Simulation summary

When MgAlInS4 (Imma) is calculated with RPBE, the ΔE_mix vs. Fd-3m MgIn2S4 and Fd-3m MgAl2S4 is 19.38 meV/atom.